Calculated properties

Q: What does RPBE give for BeZnSeTe [P3m1] (+3% biaxial strain in the (0001) plane, other dimensions held)?
A: The mean electron mass is 0.21 electron masses.

Task: estimate the Stillinger-Weber (force field) result for a sheet of MoWTe4.
Answer: lowest optical phonon at the zone centre (negative if imaginary) 87.83 cm⁻¹